HSE06 gives an O vacancy holding one H in amorphous InGaZnO4 (cooled at 270 K/ps) (mean over sites) (remark: a learned potential made the glass; not checked against measurements; leaves out levels buried in the valence band, so may be too shallow; some of its traps are shallow in r2SCAN, and may ionise in a larger cell) an ε_def − E_CBM (occupied Kohn-Sham level), q = -1 of -0.88 eV.
ωB97M-V/SMD//B3LYP-D4 predicts that the aqueous cleavage of the B-O bond of [B(OH)F2-OSiH3]⁻ (a cluster model of borosilicate glass) by water (3 further explicit waters, in pure water, dissociative path) (remark: this method missed its lab check; rough, as its top isn't a saddle) has a gas-phase electronic contribution to ΔG‡ at 25 °C of -10.4 kJ mol⁻¹, a continuum solvation contribution to ΔG‡ at 25 °C of 78.7 kJ mol⁻¹, a ΔZPE term of the free-energy barrier ΔG‡ at 25 °C of -0.2 kJ mol⁻¹, a thermal correction to ΔH‡ at 25 °C (ZPE not included) of 1.2 kJ mol⁻¹ and an activation entropy term −TΔS‡ at 25 °C of 38.9 kJ mol⁻¹.